DFT results

With r2SCAN, we obtain for trigonal niobium chromium gallium carbide (Nb₃CrGa₂C₂) (P3m1, trigonal) an average volume of niobium atoms by Bader partitioning of 13.7 Å3, an average volume of chromium atoms by Bader partitioning of 10.1 Å3, an average volume of gallium atoms by Bader partitioning of 19.1 Å3 and an average volume of carbon atoms by Bader partitioning of 10.9 Å3.
With HSE06, we obtain for monoclinic chromium orthovanadate (P2/c, monoclinic) a computed lowest direct bandgap of 2.26 eV.
Calculations on CuMnIn4S8 (R3m) with r2SCAN yield a nearest-neighbour bond length d(Cu–S) of 2.34 Å, a nearest-neighbour bond length d(In–S) of 2.47 Å and a nearest-neighbour bond length d(Mn–S) of 2.50 Å.
Calculations on orthorhombic intermetallic Ca₂Ir₂Cu (Immm, orthorhombic) with r2SCAN yield a free-carrier plasma energy without interband screening of 4.50 eV, a minimum principal-axis bare plasma energy ħω_p,min of 2.05 eV, a lowest bulk plasmon energy of 8.99 eV, a Q_LSP (−ε′/ε″) at 633 nm of 0.08, a solar energy absorption of an opaque layer of 48 % and a T_vis of a 10 nm film of 38 %.